Mo3Ni intermetallic [#65] by LDA => atomic volume 13.8 Å³/atom
HfSn2PtS8 [C2/m] by r²SCAN => ΔEf -0.79 eV/atom
Ca2Zn2Al intermetallic [#71] by PBEsol => bulk elastic modulus 48 GPa
cadmium tin telluride (CdSn4Te5) [#139] by PBEsol => bulk elastic modulus 48 GPa
B3N2P [Imm2] by BLYP => atomic volume 8.1 Å³/atom
P2Se5 [Fdd2] by PBEsol => theoretical density 3.581 g cm⁻³, mean nearest-neighbour distance 2.307 Å, unit cell dimension a 11.35 Å, lattice parameter b 22.99 Å, unit-cell parameter c 6.496 Å, average distance from the Se site to its 2 nearest neighbors 2.330 Å
Sr2AgGa3 intermetallic [#187] by PBEsol => bulk resistivity × MFP, basal plane 14.08 10⁻¹⁶ Ω m², ρλ along the c-axis 12.99 10⁻¹⁶ Ω m², Poisson's ratio from the Hill-averaged bulk and shear moduli 0.278, polycrystalline longitudinal sound velocity 3.525 km s⁻¹, transverse wave speed cT in a polycrystalline solid 1.955 km s⁻¹, θD from the mean sound velocity 222.0 K
W2Re intermetallic [#65] by HSE06 => ΔEf 0.03 eV/atom
Cs2H2FBr3 [#42] by vdW-DF3-opt2 => atomic volume 30.8 Å³/atom
cesium indium chloride (Cs3InCl6) [#148] by HSE06 => theoretical density 3.175 g cm⁻³, mean nearest-neighbour distance 2.821 Å, unit cell dimension a 8.342 Å, unit-cell parameter c 18.91 Å, average distance from Cs to its 6 nearest neighbors 3.523 Å
Nb6SnIr [Pm-3] by LDA => atomic volume 17.0 Å³/atom
Lu2AsO2 [I4/mmm] by mBEEF (remark: doubtful: it includes the strain energy of another functional's geometry) => ΔEf -2.79 eV/atom
In6P3NSb2 [#156] by PBEsol => atomic volume 26.4 Å³/atom
CsRb3HFBr2 [#6] by r²SCAN => highest phonon frequency at q = 0 for the cell used in the calculation 567.7 cm⁻¹, ΔE_mix vs. P2/m Rb4HFBr2 and P2/m Cs4HFBr2 2.157 meV atom⁻¹
barium bismuth aluminum oxide (BaBi2Al2O7) [#155], (0001) biaxial strain, ε = +1.5% by MACE-MPA-0 (machine-learned potential) => strain energy Es 3.297 meV atom⁻¹, mean in-plane stress σ∥ (positive = tensile) 1.875 GPa
WNi2Pt2 intermetallic [#12] by r²SCAN => theoretical band gap 0.00 eV